DFT results

According to transition-state theory on RPBE//r2SCAN+rVV10, the etch step (*Si)2(*SiBr)SiBr + Cl(g) → (*Si)2SiBrCl + *SiBr• (Cl• breaking the Si-Si dimer bond) on Si(100)-(2×1):Br with one Br on each dimer atom (surface unit cell of 1.18 nm²) (remark: r2SCAN+rVV10 missed its lab check on barriers; a barrierless path may exist; semilocal DFT tends to lower or remove radicals' barriers; without the halogen atom's spin-orbit coupling) has a log10 of the rate in s⁻¹ at which a free site reacts over the barrier with the gas at 1 Torr, 25 °C of -2.7, a log10 of the rate in s⁻¹ at which a free site reacts over the barrier with the gas at 1 Torr, 250 °C of 0.3 and a log10 of the rate in s⁻¹ at which a free site reacts over the barrier with the gas at 1 Torr, 600 °C of 2.0. According to transition-state theory on HSE06-D3(BJ)//r2SCAN+rVV10, the reaction Zn-O-H* + SiCl4 → Zn-O-SiCl3* + HCl (next cycle's ligand exchange; following O-H* + ZnMe2 → O-ZnMe* + CH4 and then O-ZnMe* + H2O → O-Zn(OH)* + CH4; the grafted Zn is bonded to one O and one OH of the surface) on (101) face of α-cristobalite (SiO2) bearing 4.9 single silanols (≡Si–OH) per square nanometre (1.63 nm² surface cell) (remark: r2SCAN+rVV10 missed its lab check on barriers; a higher saddle may lie on the way; other bonds change too) has a decadic logarithm of the rate of passage over the barrier (s⁻¹ per empty site) starting from gas at 1 Torr and 100 °C of 2.8, a decadic logarithm of the rate of passage over the barrier (s⁻¹ per empty site) starting from gas at 1 Torr and 200 °C of 2.4, a decadic logarithm of the rate of passage over the barrier (s⁻¹ per empty site) starting from gas at 1 Torr and 300 °C of 2.2 and a decadic logarithm of the rate of passage over the barrier (s⁻¹ per empty site) starting from gas at 1 Torr and 400 °C of 2.1. At the transition-state theory on HSE06-D3(BJ)//r2SCAN+rVV10 level, the reaction N-H* + WF6 → N-WF5* + HF (first ligand exchange) on β-Si3N4(10-10) with 4.5 NH2 and 4.5 NH per nm² (1.32 nm² cell) (remark: r2SCAN+rVV10 missed its lab check on barriers; other bonds change too) shows a decadic logarithm of the rate of passage over the barrier (s⁻¹ per empty site) starting from gas at 1 Torr and 200 °C of 4.4, a decadic logarithm of the rate of passage over the barrier (s⁻¹ per empty site) starting from gas at 1 Torr and 300 °C of 3.7, a decadic logarithm of the rate of passage over the barrier (s⁻¹ per empty site) starting from gas at 1 Torr and 400 °C of 3.3, a log10(k_f/s⁻¹) at 100 °C starting from the adsorbed pre-reaction complex of 2.5, a log10(k_f/s⁻¹) at 200 °C starting from the adsorbed pre-reaction complex of 4.8 and a log10(k_f/s⁻¹) at 300 °C starting from the adsorbed pre-reaction complex of 6.3. According to transition-state theory on RPBE//r2SCAN+rVV10, the reaction SiCl2(g) + H* → SiHCl2* (insertion in a surface bond) at a surface Ge atom on hydrogen-covered germanium (111) surface (surface cell area 1.25 nm²) (remark: not checked against measurements) has a decadic logarithm of the rate per available site in 1/s, from the gas phase over the barrier, at 1 Torr and 300 °C of -4.7, a decadic logarithm of the rate per available site in 1/s, from the gas phase over the barrier, at 1 Torr and 400 °C of -3.7 and a decadic logarithm of the rate per available site in 1/s, from the gas phase over the barrier, at 1 Torr and 500 °C of -3.0. At the transition-state theory on HSE06-D3(BJ)//r2SCAN+rVV10 level, the reaction GeH4(g) + NH2* → NH(GeH3)* + H2(g) (exchange with a surface group; the two bonds swap partners) at a surface Ga atom on otherwise uncovered (10-10) surface of GaN (adjacent N-H group, surface supercell of 1.32 nm²) (remark: not checked against measurements) shows a decadic logarithm of the rate per available site in 1/s, from the gas phase over the barrier, at 1 Torr and 700 °C of 2.7, a decadic logarithm of the rate per available site in 1/s, from the gas phase over the barrier, at 1 Torr and 900 °C of 2.6, a decadic logarithm of the rate per available site in 1/s, from the gas phase over the barrier, at 1 Torr and 1100 °C of 2.6, a decadic logarithm of the kinetic constant in 1/s for an intermediate crossing the barrier at 700 °C of 8.2, a decadic logarithm of the kinetic constant in 1/s for an intermediate crossing the barrier at 900 °C of 9.1 and a decadic logarithm of the kinetic constant in 1/s for an intermediate crossing the barrier at 1100 °C of 9.7. According to transition-state theory on r2SCAN+rVV10, the reaction O-SiH(NMe2)2* + H2O → O-SiH(NMe2)(OH)* + HNMe2 (co-reactant's ligand exchange; following O-H* + SiH(NMe2)3 → O-SiH(NMe2)2* + HNMe2; the grafted Si is bonded to one O of the surface) on hydroxylated m-HfO2(-111) (2.3 terminal OH nm⁻², 2.3 bridging OH nm⁻²) (1.31 nm² surface cell) (remark: this method missed its lab check on barriers; a higher saddle may lie on the way; the barrier may be largely the molecule's release from another site) has a decadic logarithm of the rate of passage over the barrier (s⁻¹ per empty site) starting from gas at 1 Torr and 400 °C of 3.5, a log10(k_f/s⁻¹) at 100 °C starting from the adsorbed pre-reaction complex of -1.3, a log10(k_f/s⁻¹) at 200 °C starting from the adsorbed pre-reaction complex of 1.5, a log10(k_f/s⁻¹) at 300 °C starting from the adsorbed pre-reaction complex of 3.3 and a log10(k_f/s⁻¹) at 400 °C starting from the adsorbed pre-reaction complex of 4.6. According to transition-state theory on r2SCAN+rVV10, the ligand transfer F* + CCl4 → Cl* + CFCl3, which hands Cl to a top Al atom (originally bonded to 2 O and 2 F) on fluorinated (0001)-oriented alpha-phase Al2O3, fluorine areal density 10.2×10¹⁴ cm⁻² (surface unit cell of 1.37 nm²) (remark: this method missed its lab check on barriers; the starting site has a lower form) has a log10 of the rate in s⁻¹ at which a free site reacts over the barrier with the gas at 1 Torr, 150 °C of 1.5, a log10 of the rate in s⁻¹ at which a free site reacts over the barrier with the gas at 1 Torr, 250 °C of 1.5, a log10 of the rate in s⁻¹ at which a free site reacts over the barrier with the gas at 1 Torr, 350 °C of 1.5, a log10 of the rate coefficient in s⁻¹ for crossing the activation barrier from the adsorbed state, 150 °C of 7.9, a log10 of the rate coefficient in s⁻¹ for crossing the activation barrier from the adsorbed state, 250 °C of 8.7 and a log10 of the rate coefficient in s⁻¹ for crossing the activation barrier from the adsorbed state, 350 °C of 9.2. At the transition-state theory on RPBE//r2SCAN+rVV10 level, the etch step H(g) → H (on the site's neighbour Si), with the surface's Ge-Si parted (the first reaction of H• near the Ge-Si back bond of (*Si)2(*SiCl)GeCl) on Si0.5Ge0.5(100)-(2×1), with one Cl on each dimer atom (near the site: one Si that starts bonded to Si at 2.34, Ge at 2.39, Ge at 2.40 and Ge at 2.40 Å, 1.22 nm² cell) (remark: r2SCAN+rVV10 missed its lab check on barriers; another bond may react more easily; one random arrangement of the alloy; semilocal DFT tends to lower or remove radicals' barriers; the saddle may be that of another motion) shows a log base 10 of the number of barrier crossings per second per open site from the gas at 25 °C and 1 Torr of 2.3, a log base 10 of the number of barrier crossings per second per open site from the gas at 250 °C and 1 Torr of 3.6 and a log base 10 of the number of barrier crossings per second per open site from the gas at 600 °C and 1 Torr of 4.3. At the transition-state theory on rev-vdW-DF2//r2SCAN+rVV10 level, the etch step CH2F2(g) → CH2F (on 1 P) + F (on 1 In) (CH2F2 breaking its C-F bond) on clean InP(110) surface (surface unit cell of 1.47 nm²) (remark: not checked against measurements) shows a log10 of the rate in s⁻¹ at which a free site reacts over the barrier with the gas at 1 Torr, 25 °C of -8.0, a log10 of the rate in s⁻¹ at which a free site reacts over the barrier with the gas at 1 Torr, 250 °C of -3.9, a log10 of the rate in s⁻¹ at which a free site reacts over the barrier with the gas at 1 Torr, 600 °C of -1.4, a log10 of the rate coefficient in s⁻¹ for crossing the activation barrier from the adsorbed state, 25 °C of -2.0, a log10 of the rate coefficient in s⁻¹ for crossing the activation barrier from the adsorbed state, 250 °C of 3.8 and a log10 of the rate coefficient in s⁻¹ for crossing the activation barrier from the adsorbed state, 600 °C of 7.0. At the transition-state theory on r2SCAN+rVV10 level, the reaction AsH3(g) → AsH2* + H* (dissociative adsorption) at the two atoms of one dimer (bare As and bare As) on clean AlAs(001)-c(4×4)β (the dimer is the middle one of its block, 1.28 nm² cell) (remark: this method missed its lab check on barriers) shows a decadic logarithm of the rate of passage over the barrier (s⁻¹ per empty site) starting from gas at 1 Torr and 400 °C of -7.0, a decadic logarithm of the rate of passage over the barrier (s⁻¹ per empty site) starting from gas at 1 Torr and 550 °C of -5.0, a decadic logarithm of the rate of passage over the barrier (s⁻¹ per empty site) starting from gas at 1 Torr and 700 °C of -3.6, a log10(k_f/s⁻¹) at 400 °C starting from the adsorbed pre-reaction complex of 0.5 and a log10(k_f/s⁻¹) at 550 °C starting from the adsorbed pre-reaction complex of 2.7.